Computed values

- H_i close to the Ge(001)–HfO2 boundary, 7.0 Å into the Ge from interface 1, the upper (001) face of Ge against HfO2, bonded to 2 Ge at charge +1, bonded to 1 Ge at charge -1, Fermi level at the VBM of Ge, against H2 molecules: r2SCAN (remark: one site in one model; not checked against measurements) ΔHf (q = +1) 1.39 eV, ΔHf (q = 0) 1.65 eV, ΔHf (q = -1) 1.72 eV
- Al(CH3)3–Br bond-breaking step Al(CH3)3Br* → Al(CH3)3* + Br* on Al-terminated D023-ZrAl3(110): harmonic transition-state theory on optB88-vdW//rev-vdW-DF2 (remark: the same calculation in rev-vdW-DF2 missed its lab check on barriers; only an estimate, as no saddle converged) log10 of the forward rate constant in s⁻¹ at 200 °C 11.1, log10 of the forward rate constant in s⁻¹ at 300 °C 11.2, log10 of the forward rate constant in s⁻¹ at 400 °C 11.4, log10 of the reverse rate constant in s⁻¹ at 300 °C, per site at unit coverages 8.3
- amorphous In-Zn-O with In:Zn = 5:1, O atom (of a hydroxyl; neighbours Zn at 2.07 Å (which has 4 O), In at 2.14 Å (5 O); H at 0.994 Å; 0.99 Å from the defect) at interstitial H (charge -1; as a hydroxyl; nearest metals Zn at 2.5 Å, In at 2.6 Å, In at 2.9 Å, In at 2.9 Å and In at 3.0 Å): r2SCAN (remark: such values missed their lab check; a learned potential made the glass; it may ionize in a larger cell; metals trap two of the electrons, and in HSE06 such forms are almost never as stable as charge +1) electric quadrupole coupling constant C_Q of the O-17 nucleus 5.91 MHz, ηQ 0.72
- InP, Tc_In, total magnetic moment 2 μB for q = +2 and 1 μB for q = +1: HISS (remark: such barriers missed their lab check, and real ones can be far lower) classical hole capture barrier at charge +1 from the configuration coordinate diagram 0.01 eV, hole capture barrier from Marcus theory (initial charge state +1) 0.01 eV
- clean (110) surface of tungsten, band of the antisymmetric C-H stretch of CH3 bonded to N (mixed with the C-H stretch of CH3 bonded to Si and W; 2 modes per cell) at the reacting site after the step SiMe3(NMe2) → SiMe3* + NMe2*, A_cell = 1.1 nm²: PBEsol (remark: the product may have lower forms) average bond length for the stretching mode 1.109 Å
- polar o-HfO2 co-doped on the cation sublattice with Ba (3.12%) and Mo (3.12%), fully relaxed, one Hf30BaMoO64 SQS, uniform switching through the tetragonal P4_2/nmc structure: r2SCAN (remark: the same calculation in r2SCAN+rVV10 missed its lab check; real films switch at far lower fields) Ec,int from the path's maximum slope, forward direction 11.6 MV/cm, backward-switching intrinsic Ec, from the steepest gradient of the energy–polarization path 11.7 MV/cm
- Cl-covered GaN(0001) having three Cl atoms for each four uppermost Ga, etch step *GaCl2 + *N + HF(g) + H2O(g) → *GaCl2-F + *N-H + H2O(g), where F is shared with Ga (HF splitting its H-F bond over GaCl2 and N, with H2O as the proton's relay), A = 1.05 nm² per surface cell: HSE06-D3(BJ)//r2SCAN+rVV10 (remark: not checked against measurements; a higher saddle may lie on the way; other bonds change too; the polar slab has an unscreened field; the product isn't quite the equation's; the saddle covers only a later part of the step; the saddle covers only part of the step) reverse barrier height referenced to the adsorbed products 1.29 eV
- the reaction Si2Cl6* → 2 SiCl3* on Si-terminated tetragonal MoSi2(112) precovered with 6.5 Cl per nm², 1.24 nm² cell: harmonic transition-state theory on RPBE//rev-vdW-DF2 (remark: the surface itself rearranges; the layer rearranges into a higher form than its reference, and a lower one may exist; may include a further rebuilding of the surface; a lower path, on which other bonds change too, may exist; may be too fast, as any rise to the separated fragments isn't counted) log10(reaction probability per collision from the gas) at 300 °C, site blocking by the layer ignored -58.0
- gas-phase silylation Sc(Me-amd)Cp2 + SiH4 → Sc(SiH3)Cp2 + HMe-amd, HMe-amd: N,N'-dimethylacetamidine, Me-amd: N,N'-dimethylacetamidinate: transition-state theory with Eckart tunneling on PW6B95-D3(BJ)//ωB97X-D3(BJ) (remark: not checked against measurements) log10 of the bimolecular rate constant in cm³/(molecule·s) at 100 °C (high-pressure limit) -31.7, log10 of the bimolecular rate constant in cm³/(molecule·s) at 200 °C (high-pressure limit) -27.3, log10 of the bimolecular rate constant in cm³/(molecule·s) at 300 °C (high-pressure limit) -24.9, log10 of the bimolecular rate constant in cm³/(molecule·s) at 400 °C (high-pressure limit) -23.2
- OH-terminated amorphous HfO2 (6.7 OH nm⁻²), surface O atom (bonded to Hf, and to Zr of the adsorbate; level with the adsorbate-free surface's top heavy atom) beside the adsorbed product of the step O-H* + ZrCl4 → O-ZrCl3* + HCl, surface coverage 0.84 nm⁻²: PBEsol ΔSCF on r2SCAN+rVV10 geometries (remark: its lab check passed, but had no case like this; one small patch, and a learned potential made the glass; the product may have lower forms) O 1s BE (vs. E_vac of the adsorbate-free surface, one-point calibration to experiment) 534.84 eV, XPS chemical shift of O 1s from the substrate component 0.33 eV
- diffusion of the interstitial H along the Σ5 (001) twist grain boundary in diamond-cubic Si, defect charge state -1: HSE06 (remark: not checked against measurements; no finite-size charge correction) barrier height for diffusive migration along [310] 0.79 eV
- gaseous PCl4, name: phosphorus tetrachloride: G0W0@ωB97X-D3(BJ)//ωB97X-D3(BJ) (remark: not checked against measurements) electron binding energy of occupied level 7, numbered downward from the highest with degenerate levels taken together 13.6 eV, electron binding energy of occupied level 8, numbered downward from the highest with degenerate levels taken together 15.1 eV, electron binding energy of occupied level 9, numbered downward from the highest with degenerate levels taken together 15.7 eV, electron binding energy of occupied level 10, numbered downward from the highest with degenerate levels taken together 16.0 eV, electron binding energy of occupied level 11, numbered downward from the highest with degenerate levels taken together 19.8 eV, electron binding energy of occupied level 12, numbered downward from the highest with degenerate levels taken together 20.3 eV